* GaInCu2Te4 [I-4, #82]: HSE06 ΔH_f -0.4 eV atom⁻¹
* Al2Li2SSe3 [C2, #5]: HISS+SOC calculated lowest direct band-gap energy E_dir 4.327 eV
* TiPd5Si4 [P4/mmm]: BEEF-vdW calculated electronic band gap 0.0 eV
* CaVO3 [R3c], on the lattice of CaNbO3: HSE06 highest spin moment of any atom 0.820 Bohr magnetons
* Li2MgGeSeS3 [P1]: r2SCAN (remark: doubtful) directional harmonic mean hole mass ⟨1/m_h*⟩⁻¹ 0.798 m0
* Zn2Cd2MgO5 [R3m, #160], -1% biaxial strain in the (10-10) plane: HSE06 calculated electronic band gap 1.8 eV
* Ta4Co3 [P6/mmm]: HSE06 calculated electronic band gap 0.0 eV
* Ru3Sb [P63/mmc, #194]: PBEsol D(E) averaged from about 0.2 eV below to about 0.2 eV above E_F 1.596 states/eV per atom, arithmetic mean of the Voigt and Reuss shear moduli 30.62 GPa, VRH Young's modulus 88.36 GPa, elastic constant C11 299.8 GPa, elastic constant C12 249.8 GPa, elastic constant C13 200.5 GPa
* Ta2V3Cr [R-3m]: SCAN+rVV10 volume per atom 14 Å³ per atom
* IrSr2H5 [I4mm, #107]: PBEsol average electron effective mass 0.59 m0
* AuNi4Ti [F-43m, #216]: PBEsol Poisson's ratio (Hill) 0.297, longitudinal sound speed in the polycrystalline material 5.656 km s⁻¹, aggregate shear-wave velocity V_S 3.041 km s⁻¹, θ_D from the mean sound velocity 440.5 K
* Sc4BS3 [Cmmm, #65]: HSE06 calculated electronic band gap 0.0 eV
* SnSi3 [P-6m2, #187], -0.5% uniaxial strain along [0001]: r²SCAN+rVV10 calculated electronic band gap 0.0 eV
* LiYAuIn [F-43m], on the lattice of LiYAuAl: HSE06 calculated lowest direct band-gap energy E_dir 1.407 eV
* NiCoLaAs2 [I-4m2, #119], -1% uniaxial strain along [001]: r2SCAN (remark: doubtful: it relaxed to a cell whose proportions differ from the given one's by over 8%) volume per atom 18 Å³ per atom
* ScCsGeBr6 [P312, #149]: PBEsol bulk modulus B_0 14 GPa
* PbZr [Cmcm, #63]: r²SCAN+SOC D(E) averaged from about 0.2 eV below to about 0.2 eV above E_F 0.472 states/eV per atom
* PtPd2V [P4/mmm, #123], -0.8% biaxial strain in the (100) plane: HISS D(E) averaged from about 0.2 eV below to about 0.2 eV above E_F 0.387 states/eV per atom, spin polarisation near the Fermi level 11.70 %, highest spin moment of any atom 1.911 Bohr magnetons, strain energy 1.545 meV/atom, mean in-plane normal stress in the tension-positive convention -2.104 GPa
* TiZnCuAgSe4 [I-4, #82]: HSE12 calculated lowest direct band-gap energy E_dir 2.503 eV, directional harmonic mean hole mass ⟨1/m_h*⟩⁻¹ 0.924 m0
* MgZn3Zr4Rh4 [I4mm]: r²SCAN+rVV10 volume per atom 16 Å³ per atom
* SnBa2Ge [Amm2, #38], +2.25% biaxial strain in the (001) plane: HSEsol D(E) averaged from about 0.2 eV below to about 0.2 eV above E_F 0.234 states/eV per atom, avg. Fermi velocity v_F 3.048 10⁵ m/s, strain energy 6.753 meV/atom, mean in-plane normal stress in the tension-positive convention 1.315 GPa
* Zr2NbRh [P4/mmm], on the lattice of Zr2NbAu: r²SCAN-L D(E) averaged from about 0.2 eV below to about 0.2 eV above E_F 1.171 states/eV per atom, avg. Fermi velocity v_F 3.328 10⁵ m/s
* CdZn2BeSe4 [P-42m, #111]: GW (G₀W₀@PBE) calculated lowest direct band-gap energy E_dir 2.475 eV
* InNi2PdSb [P3m1, #156], at 2.5 GPa: r2SCAN unit-cell parameter a 4.177 Å, unit-cell edge length c 5.315 Å, density ρ 9.518 g cm⁻³, average nearest-neighbour interatomic distance 2.546 Å, shortest Sb nearest-neighbour distance 2.421 Å, maximum distance from Sb to its first-shell neighbors 2.884 Å